| compound | symmetry | functional | total magnetic moment per atom [μB per atom] |
|---|---|---|---|
| CsK2NiF6 | P-1 | PBE+U | 0.10 |